Computed values

Calculations on C₃₀H₂₈N₂O₁₄Zn₃ (No. 2) with r2SCAN+rVV10 shifted to the HSE06 gap yield a refractive index at 589 nm (at 50° from b) of 1.65, a refractive index at 589 nm (at 40° from b) of 1.83 and a refractive index at 589 nm (at 39° from a) of 1.85. With r2SCAN+rVV10 shifted to the HSE06 gap, we obtain for ScK₃Sb₂ (No. 72) a refractive index at 589 nm (along a) of 2.90, a refractive index at 589 nm (along b) of 3.02 and a refractive index at 589 nm (along c) of 3.89.